Computed values

Crystal, Symmetry, Method, Surface energy [J/m²]
tetragonal CuCd2GaTe4(110) surface, "I-42m, tetragonal", r²SCAN+rVV10, 0.42